## In$_{3}$AsSb$_{2}$ (space group I-4m2), (1 0 0) surface, 9.0 Å thick
GGA-PBEsol results
E$_{surf}$: 0.5 J/m²

## SnGeO$_{4}$ (space group Cmmm), (1 0 0) surface, 12.9 Å thick
PET-MAD-S 1.6+D3(BJ) (machine-learned potential) results
E$_{surf}$: 1.5 J/m²

## 3C-AlN, (1 1 0) surface, 9.3 Å thick
PET-OMat-S (machine-learned potential) results
E$_{surf}$: 2.3 J/m²

## FeNiB$_{2}$ (space group Pmn2$_{1}$), (1 0 0) surface, 9.2 Å thick
r²SCAN results
remark: doubtful
E$_{surf}$: 3.2 J/m²

## HfZr2MoC4 (space group Cm), (010) surface, 8.1 Å film
GGA-PBE results
E$_{surf}$: 2.8 J/m²

## SnGe$_{2}$STe$_{2}$ (space group Cm), (0 1 0) surface, 8.4 Å thick
WC results
remark: doubtful: it includes the strain energy of another functional's geometry
E$_{surf}$: 0.4 J/m²

## theta-Al2O3 (space group C2/m), (001) surface, 5.4 Å film
LDA results
E$_{surf}$: 1.3 J/m²
measured: Al2O3 (phase not stated): mean surface energy 0.905 J/m² (polycrystal)

## tetragonal SrTiO$_{3}$, (1 0 0) surface, 8.3 Å thick
rigid-ion Morse (force field) results
remark: doubtful
E$_{surf}$: 1.6 J/m²

## IrCo4 (space group C2/m), (100) surface, 3.6 Å film
GGA-PBE results
E$_{surf}$: 2.3 J/m²

## Ta$_{2}$O$_{5}$ (space group Pmmn), (0 1 0) surface, 6.5 Å thick
GGA-PBEsol results
E$_{surf}$: 0.8 J/m²

## TaAg (space group P4/nmm), (0 0 1) surface, 18.1 Å thick
r²SCAN+rVV10 results
remark: doubtful: it includes the strain energy of another functional's geometry
E$_{surf}$: 4.3 J/m²

## Ga$_{3}$Ge$_{2}$ (space group R-3m), (10-11) surface, 7.9 Å thick
rev-vdW-DF2 results
remark: doubtful: it includes the strain energy of another functional's geometry
E$_{surf}$: 0.5 J/m²